Computed values

At the ωB97M-V//PBE0-D3(BJ) level, the gas-phase reaction ZnCl(OMe) → ZnHCl + HCHO (remark: not checked against measurements) shows a Δ‡H at 298 K (one step) of 155.0 kJ mol⁻¹, an activation Gibbs energy ΔG‡ at 298 K and 1 bar for a single step of 158 kJ mol⁻¹, an activation Gibbs energy ΔG‡ at 500 K and 1 bar for a single step of 159 kJ mol⁻¹ and an activation Gibbs energy ΔG‡ at 700 K and 1 bar for a single step of 160 kJ mol⁻¹.
According to r2SCAN+rVV10, the reaction Mo(CO)6 → Mo(CO)5* + CO* at a full inhibitor layer of C6H6 (bound by C6H6 → C6H5* + ½ H2; 2.6 per nm²) on bare (110) face of molybdenum (1.54 nm² cell) (remark: the inhibitors move aside, over an unknown barrier) has an atoms-in-molecules (AIM) charge of the reacting C atom at the transition state of 0.11 e.
At the r2SCAN+rVV10//PBE0-D3(BJ) level, the gas-phase reaction Al(CH3CH(CH2)CH3)3 → Al(CH3CH(CH2)CH3)2(CH3CHCH2) + CH3 (remark: not checked against measurements) shows a reaction enthalpy Δ_rH at T = 298 K of 283.4 kJ mol⁻¹.
At the r2SCAN+rVV10 level, the band of the Si-H stretch of SiH2 bonded to two Si (the higher in wavenumber of 2 such; one mode per cell) at the reacting site before the step Cl* + H* → HCl(g) (with both atoms from the first of two neighbouring top atoms that aren't dimerised (SiH-Cl and SiH-H); each site atom also has an outer H) on Si(001)-2×1 with adsorbed H on all spectator sites (2.4 nm² cell) shows a harmonic normal-mode frequency of 2234 cm-1, a Morse-estimated fundamental ν_01 of 2159 cm-1 and a harmonic vibrational frequency upon H-to-D isotopic substitution of 1608 cm-1.